Relaxed structures from a DFT study of the recoil ejection of Mo from the surface of initially bare Mo(110), then modified (added S: 4.8 per nm²)

They can include metastable forms, forms that only their symmetry keeps from distorting, and reference structures, such as a clean host or a free molecule. Many lattices were held, and may come from another functional. Learned potentials proposed many of the starting structures, and made any amorphous part.

A slab (60 Mo and 4 S atoms), relaxed in r2SCAN with the first 24 atoms held:
64
Lattice="10.4275 0 0 -3.7918 8.0437 0 0 0 24.7" pbc="T T F"
Mo 1.422 0.67 2
Mo 6.636 0.67 2
Mo -0.948 2.011 2
Mo 4.266 2.011 2
Mo 1.896 3.352 2
Mo 7.11 3.352 2
Mo -0.474 4.692 2
Mo 4.74 4.692 2
Mo -2.844 6.033 2
Mo 2.37 6.033 2
Mo 0 7.373 2
Mo 5.214 7.373 2
Mo 0 0 4.223
Mo 5.214 0 4.223
Mo 2.844 1.341 4.223
Mo 8.058 1.341 4.223
Mo 0.474 2.681 4.223
Mo 5.688 2.681 4.223
Mo -1.896 4.022 4.223
Mo 3.318 4.022 4.223
Mo 0.948 5.363 4.223
Mo 6.162 5.363 4.223
Mo -1.422 6.703 4.223
Mo 3.792 6.703 4.223
Mo 1.418 0.674 6.42
Mo 4.27 2.008 6.425
Mo 7.109 3.354 6.447
Mo -0.473 4.682 6.426
Mo 2.369 6.044 6.425
Mo 5.218 7.367 6.447
Mo 6.642 0.674 6.472
Mo 9.471 2.007 6.472
Mo 1.895 3.347 6.46
Mo 4.739 4.69 6.468
Mo -2.843 6.035 6.468
Mo 0.002 7.37 6.462
Mo 5.184 0.006 8.644
Mo 0.5 2.708 8.643
Mo 3.336 4.021 8.598
Mo -1.432 6.688 8.598
Mo -0.003 0.007 8.733
Mo 2.842 1.335 8.692
Mo 8.068 1.324 8.66
Mo 5.699 2.667 8.73
Mo 8.537 4.005 8.735
Mo 0.953 5.36 8.693
Mo 6.161 5.363 8.693
Mo 3.777 6.708 8.732
Mo 1.434 0.632 10.809
Mo 1.935 3.361 10.798
Mo 4.659 4.659 10.821
Mo 2.395 5.996 10.809
Mo -2.761 6.067 10.836
Mo -0.033 7.345 10.789
Mo 6.679 0.684 10.907
Mo 4.235 2.036 10.851
Mo 9.439 1.983 10.898
Mo 7.101 3.369 10.87
Mo -0.475 4.741 10.856
Mo 5.224 7.361 10.953
S 6.192 5.29 12.537
S 4.93 0.342 12.567
S 0.387 3.111 12.568
S 8.282 0.863 12.697
